Calculations on rhombohedral Fe8Hf3Si (space group R3m) with r²SCAN yield a states at Fermi level with spin-orbit coupling of 0.40 per eV per atom and a cohesive energy with spin-orbit coupling of 5.16 eV/atom.

With r²SCAN, we obtain for monoclinic AuCu2La8 (space group C2/m) a states at Fermi level with spin-orbit coupling of 0.78 per eV per atom.

Calculations on orthorhombic Sc3Sn4 (space group Cmcm) with r²SCAN yield a states at Fermi level with spin-orbit coupling of 0.40 per eV per atom.

With r²SCAN, we obtain for orthorhombic S4SbY6 (space group Cmcm) a states at Fermi level with spin-orbit coupling of 0.57 per eV per atom.

With r²SCAN, we obtain for Cu2AgAu3 (space group P4/mmm) a states at Fermi level with spin-orbit coupling of 0.28 per eV per atom.

With r²SCAN, we obtain for hexagonal CuGaIr (space group P-6m2) a states at Fermi level with spin-orbit coupling of 0.36 per eV per atom.

With r2SCAN+rVV10, we obtain for tetragonal SbSn2 (space group I4/mmm) a states at Fermi level with spin-orbit coupling of 0.47 per eV per atom.

With r²SCAN, we obtain for Hf4MnPd15 (space group P4/mmm) a states at Fermi level with spin-orbit coupling of 0.16 per eV per atom.

Calculations on rhombohedral Hf12N7Ti (space group R-3) with r²SCAN yield a states at Fermi level with spin-orbit coupling of 0.58 per eV per atom and a cohesive energy with spin-orbit coupling of 6.84 eV/atom.

With r²SCAN, we obtain for orthorhombic BiIn5Mg6 (space group Cmmm) a states at Fermi level with spin-orbit coupling of 0.38 per eV per atom.

With r²SCAN, we obtain for tetragonal IrRh5Zn4 (space group P4/mmm) a states at Fermi level with spin-orbit coupling of 0.58 per eV per atom and a cohesive energy with spin-orbit coupling of 4.16 eV/atom.

With r²SCAN, we obtain for HfZrTiIr (space group Imm2) a states at Fermi level with spin-orbit coupling of 0.75 per eV per atom and a cohesive energy with spin-orbit coupling of 6.21 eV/atom.